First-principles data

At the LDA level, B3 HfN shows a density of electronic states g(E) within roughly 0.2 eV on either side of the Fermi level of 0.315 states/eV per atom, a mean magnitude of the group velocity on the Fermi surface of 7.465 10⁵ m/s and an energy difference ΔE vs. the rock salt (B1) structure of 395.7 meV/atom.
At the PET-OMat-S (machine-learned potential) level, Ga$_{3}$AlN$_{4}$ (space group P3m1) shows a volume per atom of 11.5 A^3/atom.
At the PBE+D3 level, a sheet of SrPbPCl (remark: doubtful) shows a CBM depth below vacuum of 4.46 eV.
According to PBE, Zr$_{2}$TiSnS$_{8}$ (space group C2/m) (C2/m atomic arrangement with 33% mixed pairs) has an energy difference ΔE with respect to the C2/m arrangement having 67% dissimilar-atom pairs of -19.72 meV/atom.